With r2SCAN+rVV10, we obtain for NaCuTe [C2/m] a net spin moment of 0.00 Bohr magnetons per atom.
With DFT-PBE, we obtain for CdMnO$_{3}$ [Pnma] a net spin moment of 0.00 Bohr magnetons per atom.
Calculations on Cd$_{2}$Mn$_{3}$S$_{5}$ [R3m] with r2SCAN+rVV10 yield a net spin moment of 0.00 Bohr magnetons per atom.
Calculations on Ca$_{13}$Ni$_{2}$Zn$_{2}$ [Immm] with DFT (r2SCAN) yield a net spin moment of 0.00 Bohr magnetons per atom.
With DFT (r2SCAN), we obtain for Ti$_{2}$Ga$_{2}$Al$_{3}$Ge [P$\bar{4}$m2] a net spin moment of 0.00 Bohr magnetons per atom.
With r2SCAN+rVV10, we obtain for V$_{2}$SeBr$_{2}$ [P$\bar{3}$m1] a net spin moment of 0.00 Bohr magnetons per atom.
Calculations on Bi$_{2}$O$_{3}$ [Iba2] with r2SCAN+rVV10 yield a net spin moment of 0.00 Bohr magnetons per atom.
With DFT (r2SCAN), we obtain for ZrCo4Al [F-43m] a net spin moment of 0.90 Bohr magnetons per atom.
Calculations on CdInGaTe$_{4}$ [I$\bar{4}$] with DFT (r2SCAN) yield a net spin moment of 0.00 Bohr magnetons per atom.
Calculations on Cr$_{3}$F$_{7}$ [Cmmm] with r2SCAN+U yield a net spin moment of 0.00 Bohr magnetons per atom.
With DFT (r2SCAN), we obtain for CoAlSi$_{2}$ [I$\bar{4}$m2] a net spin moment of 0.00 Bohr magnetons per atom.
With r2SCAN+rVV10, we obtain for RbGaSb$_{2}$ [P4$_{2}$/ncm] a net spin moment of 0.00 Bohr magnetons per atom.
Calculations on SmGa$_{4}$ [I4/mmm] with DFT (r2SCAN) (remark: 4f moments left out) yield a net spin moment of 0.00 Bohr magnetons per atom.
With DFT-PBE, we obtain for Hg$_{2}$CrMoF$_{6}$ [I4/mmm] a net spin moment of 0.00 Bohr magnetons per atom.
Calculations on Tm5Re2O12 [C2/m] with DFT (r2SCAN) (remark: 4f moments left out; the magnetic order is undecided) yield a net spin moment of 0.05 Bohr magnetons per atom.
With hybrid DFT (HSE06), we obtain for LiScHfO$_{4}$ [I$\bar{4}$m2] a net spin moment of 0.00 Bohr magnetons per atom.
With r2SCAN+U, we obtain for Co$_{2}$SiO$_{4}$ [Pmn2$_{1}$] a net spin moment of 0.00 Bohr magnetons per atom.
With r2SCAN+U, we obtain for K$_{2}$MnPdCl$_{6}$ [P2$_{1}$/c] a net spin moment of 0.00 Bohr magnetons per atom.
With DFT-PBE, we obtain for Ta$_{3}$SiB$_{4}$ [Pmmm] a net spin moment of 0.00 Bohr magnetons per atom.
With r2SCAN+rVV10, we obtain for InTeF$_{7}$ [P2$_{1}$] a net spin moment of 0.00 Bohr magnetons per atom.
Calculations on Bi$_{2}$AlO$_{2}$F$_{5}$ [C2/m] with DFT (r2SCAN) yield a net spin moment of 0.00 Bohr magnetons per atom.
Calculations on Fe2Ge2Se7 [C2] with DFT (r2SCAN) yield a net spin moment of 0.00 Bohr magnetons per atom.
With DFT (r2SCAN), we obtain for RbNaMn$_{2}$P$_{2}$ [P4/nmm] a net spin moment of 0.00 Bohr magnetons per atom.
Calculations on SrGaSnH [P3m1] with hybrid DFT (HSE06) yield a net spin moment of 0.00 Bohr magnetons per atom.